Calculated properties

PBEsol gives KAlTe2 in I4/mcm, No. 140 a formation energy from the elements of -0.76 eV/atom.
r2SCAN gives Ce2Li2O2TeS in Imma, No. 74 a formation energy from the elements of -2.55 eV/atom.